Simulation summary

According to r2SCAN+D4, a neutral C vacancy defect (site 1 of 2) in C3 N1 [Cmmm] (32-atom cell) (remark: doubtful: differences from other cells or methods may come from unequal k-meshes, smearings or other settings) has a largest local magnetic moment (spin contribution) of 0.422 Bohr magnetons. At the WC level, the (101) facet of Au2 Nb1 Zn3 [P4/mmm] (5.5 Å film) shows a near-Fermi-level density of states (DOS, window half-width ≈ 0.2 eV) of 0.574 states/eV per atom.